DFT results

1. titanium nitride TiN (Fm-3m, #225), N-site Pt: r2SCAN q_Bader(Pt) -1.28 e, μ(Pt) 0.0 μB, relaxation volume ΔV_rel 16.3 Å³, minimum Pt-Ti distance 2.36 angstrom, minimum Pt-N distance 3.02 angstrom